Calculated properties

a-SiO₂ with a surface OH coverage of 4.1 per nm², (cyclopentadienyl)tris(dimethylamido)hafnium adsorbed on a full inhibitor layer of trimethoxy(phenyl)silane (bound by SiPh(OMe)3 + H* → SiC8H11O2* + CH4O; 2.1 per nm²), cell footprint 1.45 nm² | transition-state theory on rev-vdW-DF2//r2SCAN+rVV10 (remark: not checked against measurements; one patch of a glass that a learned potential made; the slab has a lower form; with estimated vibrations) | base-10 logarithm of the rate constant for desorption of the intact molecule in s⁻¹ at 150 °C: 12.3